First-principles data

r2SCAN+U shifted to the HSE06 gap run on BaCo2(AsO4)2 [P-1, #2] finished: static refractive index n(0) = 1.82, ε∞ = 3.30, index of refraction at 589 nm = 1.84, optical birefringence (λ → ∞) = 0.026, Δn at 589 nm = 0.028, Abbe value = 40
r2SCAN run on Ti2Ir2PdCuAl2 [P-4m2, #115] finished: C_abs/V of a small sphere in water (400–700 nm) = 12 μm²/μm³, C_abs/V of a small sphere in water (700–1350 nm) = 5.6 μm²/μm³
r2SCAN run on Ba4RhSb [C2/c, #15] finished: heat of formation = -0.60 eV/atom
r2SCAN run on Hf4Rh3Zn [I4/mmm] finished: atomic volume = 17.6 Å³ per atom
r2SCAN run on CaY2Zn9 [R-3m, #166] finished: K0 = 74 GPa
r2SCAN+rVV10 run on Ag3NpI8 [R-3m, #166] finished: on-site magnetic moment m_Ag = -0.08 Bohr magnetons, on-site magnetic moment m_Np = 3.17 Bohr magnetons
r2SCAN run on ScCo2NiB [P4/mmm, #123] finished: mean Bader basin volume V_Bader of Sc = 10.1 Å3, mean Bader basin volume V_Bader of Co = 13.3 Å3, mean Bader basin volume V_Bader of Ni = 13.4 Å3, mean Bader basin volume V_Bader of B = 7.8 Å3
r2SCAN run on CoNiPt6 [P4/mmm, #123] finished: relative change in magnetic moment per unit volumetric strain, (dM/M)/(dV/V) = 1.25, incompressibility K = 246 GPa